MACE-MPA-0 (machine-learned potential) gives a neutral indium interstitial (In_i) in Y4InSnC2 (space group #187) (32-atom cell, from the pure elements) a formation energy E_f of 0.05 eV.

DFT-PBEsol gives NbCrC2 (space group #123) a mean atomic volume of 9.9 Å^3/atom.

DFT (r2SCAN) gives V2Pd5Au (space group #139) (remark: not the ground state) an E_f of -0.26 eV atom⁻¹.

optB88-vdW predicts that a neutral yttrium-site vacancy (V_Y) in YHf2Rh3 (space group #123) (24-atom cell) has a density of states within about 0.4 eV of the Fermi energy of 0.641 states/eV per atom.

DFT-PBEsol gives aluminum substituting for iron (Al_Fe) (site 1 of 2) in Fe3O4 (space group #38) (1 in 18) (remark: doubtful: the cell isn't fully relaxed) an energy of substitution of -3.44 eV.

DFT (LDA) predicts that Mg2PdBi (110) (space group #123) (4.6 Å film) has a density of states within about 0.2 eV of the Fermi energy of 0.367 states/eV per atom.

DFT (r2SCAN) predicts that a neutral hafnium-site vacancy (V_Hf) (site 3 of 3) in Hf5Ru6Sn (space group #71) (24-atom cell, from the pure elements) has a formation energy E_f of 5.30 eV.

DFT (LDA) predicts that ZrTiSiGeTe2 (space group Pmm2) has a mean atomic volume of 19.8 Å^3/atom.